First-principles data

A surface Ru atom (bonded to H and 9 Ru; level with the adsorbate-free surface's top heavy atom; one of 2 alike) beside intact adsorbed SiMe3(NHSiMe3) on clean Ru(0001) (coverage 0.99 per nm²) was studied in RPBE ΔSCF on r²SCAN+rVV10 geometries (remark: its lab check passed, but had no case like this; at best metastable, as a reacted form is lower), where its BE(Ru 3d5/2) relative to the Fermi edge with single-line experimental calibration equals 279.69 eV and its Ru 3d5/2 core-level shift with respect to the substrate line equals -0.30 eV.
Within RPBE, Σ3 (7 7 -11)/(-5 -5 13)[1-10] asymmetric tilt grain boundary in fcc Rh (remark: the same calculation in r2SCAN missed its lab check) is found to have a GB energy of 1.041 J m-2.
Au on Ga's site in zinc-blende GaP (space group F-43m) (net spin 1 μB at charge -1 and 0 μB at charge -2) was studied in HISS (remark: from an extrapolated curve; such barriers missed their lab check, and real ones can be far lower), where its classical activation energy for hole capture at charge -2, from the CC diagram equals 1.64 eV.
Within LAK on r²SCAN geometries, an In atom (bonded to 5 O at 2.08 to 2.14 Å) in amorphous In-Ga oxide (In:Ga = 1:2) (defect-free, quenched sample 2) (remark: such values missed their lab check, which had only other elements; a learned potential made the glass) is found to have a nuclear quadrupole interaction constant C_Q(¹¹⁵In) of -148 MHz.